We ran HSE06 + Boltzmann transport with a constant mean free path on LaIr₃B₂ (space group P6/mmm) (r2SCAN structure) (remark: not checked against measurements) and found that its transverse orbital magnetoresistance Δρ/ρ (averaged over three axes, with field times mean free path at 100 T nm) is 1.4 %, its transverse orbital magnetoresistance Δρ/ρ (averaged over three axes, with field times mean free path at 1000 T nm) is 56 %, its longitudinal orbital magnetoresistance Δρ/ρ (averaged over three axes, with field times mean free path at 100 T nm) is 0.38 % and its longitudinal orbital magnetoresistance Δρ/ρ (averaged over three axes, with field times mean free path at 1000 T nm) is 6.9 %. We ran HSE06 + Boltzmann transport with a constant mean free path on Cr3Si-type Mo₃Os (r2SCAN structure) (remark: not checked against measurements) and found that its transverse orbital magnetoresistance Δρ/ρ (averaged over three axes, with field times mean free path at 100 T nm) is 4.5 %, its transverse orbital magnetoresistance Δρ/ρ (averaged over three axes, with field times mean free path at 1000 T nm) is 86 %, its longitudinal orbital magnetoresistance Δρ/ρ (averaged over three axes, with field times mean free path at 100 T nm) is 1.6 % and its longitudinal orbital magnetoresistance Δρ/ρ (averaged over three axes, with field times mean free path at 1000 T nm) is 22 %. When SrNi2P2 (space group I4/mmm) (r2SCAN structure) is calculated with LAK + Boltzmann transport with a constant mean free path (remark: not checked against measurements), the transverse orbital magnetoresistance Δρ/ρ (averaged over three axes, with field times mean free path at 100 T nm) is 0.95 %, the transverse orbital magnetoresistance Δρ/ρ (averaged over three axes, with field times mean free path at 1000 T nm) is 32 %, the longitudinal orbital magnetoresistance Δρ/ρ (averaged over three axes, with field times mean free path at 100 T nm) is 0.22 % and the longitudinal orbital magnetoresistance Δρ/ρ (averaged over three axes, with field times mean free path at 1000 T nm) is 8.0 %. We ran HSE06 + Boltzmann transport with a constant mean free path on Ti₆Ge₅ (space group Ibam) (r2SCAN structure, axes c < a < b) (remark: not checked against measurements) and found that its transverse orbital magnetoresistance Δρ/ρ (averaged over three axes, with field times mean free path at 100 T nm) is 4.7 %, its transverse orbital magnetoresistance Δρ/ρ (averaged over three axes, with field times mean free path at 1000 T nm) is 97 %, its longitudinal orbital magnetoresistance Δρ/ρ (averaged over three axes, with field times mean free path at 100 T nm) is 2.2 % and its longitudinal orbital magnetoresistance Δρ/ρ (averaged over three axes, with field times mean free path at 1000 T nm) is 33 %.